β-Si$_{3}$N$_{4}$ (10$\bar{1}$0) surface without adsorbates, surface N atom (bonded to 4 Si; 1.9 Å below the adsorbate-free surface's top heavy atom) beside intact adsorbed Hf(NMe2)4, adsorbed at a surface density of 0.76 × 10¹⁴ per cm² by r²SCAN+rVV10 (remark: at best metastable, as a reacted form is lower; a bond of the surface opens) → smallest bond length d(N–Si) 1.82 Å, longest N–Si bond 2.07 Å